Simulation summary

| compound | space group | case | theory | result |
|---|---|---|---|---|
| Ti3V2C2N3 | #160 | [0001]–[1-100] shear strain: +1.8% | LDA | DOS within ~0.2 eV of E_F 0.443 states/eV per atom; elastic strain energy 2.214 meV atom⁻¹; tangential stress 4.419 GPa |
| ordered KCl0.75Br0.25 | #166 | biaxially strained by +1% in the (0001) plane | RPBE+D3 | calculated minimum vertical band gap 5.053 eV |